DFT results

Calculations on a defect pair of a substitutional gold atom and the manganese interstitial in Si (charge -1, spin 5/2, about C3v symmetry, nucleus: Si with 4 Si at 2.36 Å, 4.51 Å from the atom with the most spin, mean of 3 alike) with r2SCAN on HSE06 geometries (remark: sensitive to the k-mesh; the isotropic part lacks core polarization) yield a ²⁹Si a_iso of -2.44 MHz and a ²⁹Si anisotropic HFCC A_aniso (A∥ = A_iso + 2A_aniso) of -0.19 MHz.
Calculations on a defect pair of a substitutional arsenic impurity at the silicon site and a substitutional vanadium impurity at the silicon site in 4H-SiC (4H polytype, charge 0, spin 1, on the hexagonal site of Si and the quasi-cubic site of Si, about Cs symmetry, nucleus: Si with 4 C at 1.84 to 1.90 Å, 3.09 Å from the atom with the most spin, mean of 2 alike) with r2SCAN on HSE06 geometries (remark: the isotropic part lacks core polarization) yield a ²⁹Si a_iso of -17.8 MHz and a ²⁹Si anisotropic HFCC A_aniso (A∥ = A_iso + 2A_aniso) of -0.86 MHz.
Calculations on a substitutional vanadium impurity at the silicon site in β-Si3N4 [P63/m] (charge -1, spin 1, about Cs symmetry, nucleus: Si with 4 N at 1.67 to 1.75 Å, 2.96 Å from the atom with the most spin, mean of 2 alike) with HSE06 (remark: the isotropic part lacks core polarization) yield a ²⁹Si a_iso of -10.2 MHz and a ²⁹Si anisotropic HFCC A_aniso (A∥ = A_iso + 2A_aniso) of -0.79 MHz.